PBEsol gives CsPt2Se3 (R-3m) an average volume per atom of 28 Å³/atom.

LDA gives rhombohedral hafnium(IV) sulfide (HfS2) (R-3m) an average volume per atom of 22 Å³/atom.